DFT results

Formula  Symmetry  System  Method  Remark  Result
CdSnSiGeO7  P1  -  PBE  doubtful  m_h* (harmonic average over directions) 2.829 mₑ
Ba2HfZrS6  P21/c  -  PBEsol  -  m_h* (harmonic average over directions) 0.337 mₑ; mixing enthalpy with respect to Pnma BaZrS3 and Pnma BaHfS3 -0.406 meV per atom
Li4Zn4AsP3  P-43m  -  r²SCAN  -  m_h* (harmonic average over directions) 0.226 mₑ; Hill-averaged shear modulus G_H 54.41 GPa; VRH-averaged elastic modulus E 128.7 GPa; ω_max(Γ) of the simulation cell 411.2 cm⁻¹; mixing enthalpy with respect to F-43m LiZnAs and F-43m LiZnP 3.524 meV per atom; Poisson's ratio (Hill) 0.182
Lu2AlGaO6  R3  -  PBEsol  -  m_h* (harmonic average over directions) 2.207 mₑ; mixing enthalpy with respect to R3c LuAlO3 and R3c LuGaO3 13.02 meV per atom
CrOCl  Pmmn  2D sheet, 1 layer  r2SCAN+rVV10  -  m_h* (harmonic average over directions) 0.856 mₑ; highest spin moment of any atom 2.912 μ_B
SnGe2Si21  Cm  -  GFN1-xTB (tight binding)  -  m_h* (harmonic average over directions) 0.340 mₑ; Hill-averaged shear modulus G_H 42.16 GPa; VRH-averaged elastic modulus E 108.0 GPa; ω_max(Γ) of the simulation cell 451.7 cm⁻¹; mixing enthalpy with respect to Cm SnSi7 and Cm GeSi7 -14.55 meV per atom
WSeTe  P-3m1  2D sheet, 3 layers  PBE+D3(BJ)  -  m_h* (harmonic average over directions) 0.674 mₑ
BiSbSTe2  C2/m  -  PBEsol  -  m_h* (harmonic average over directions) 0.423 mₑ